| Compound | Symmetry | System | Theory | Remark | Result |
|---|---|---|---|---|---|
| cubic Be3MgSe4 | P-43m | ε_biax = +3% in the (001) plane | rSCAN | - | hole effective mass (harmonic mean over directions) 0.474 mₑ; strain energy 10.91 meV per atom; mean in-plane stress σ_∥ (positive = tensile) 2.956 GPa |
| monoclinic Al3Cd2GaTe8 | C2 | - | mBEEF | - | hole effective mass (harmonic mean over directions) 0.378 mₑ |
| trigonal GaIn4N6Sc | P3 | in the In4GaAlN6 lattice | DFT-PBEsol | - | hole effective mass (harmonic mean over directions) 0.440 mₑ |
| BaSe2Mo2O11 | Cmc21 | +2.25% biaxial strain in the (010) plane | DFT (r2SCAN) | doubtful | hole effective mass (harmonic mean over directions) 3.987 mₑ |
| tetragonal C2CsCu | P4/mmm | in the RbCuC2 lattice | r2SCAN+D3(BJ) | - | hole effective mass (harmonic mean over directions) 0.663 mₑ |
| C6H4INO2 | P-1 | at 1.5 GPa | r2SCAN+D3(BJ) | doubtful: two programs disagree under rVV10 | hole effective mass (harmonic mean over directions) 1.384 mₑ |
| In2Ga3Al2P7 | R3m | +1.5% uniaxial strain along [1-100], other dimensions held | DFT (r2SCAN) | - | hole effective mass (harmonic mean over directions) 0.317 mₑ; strain energy 2.211 meV per atom; axial stress under uniaxial loading (tensile positive) 2.214 GPa |
| tetragonal BeCd4Te5 | I-4 | - | v2-sregTM | - | hole effective mass (harmonic mean over directions) 0.252 mₑ |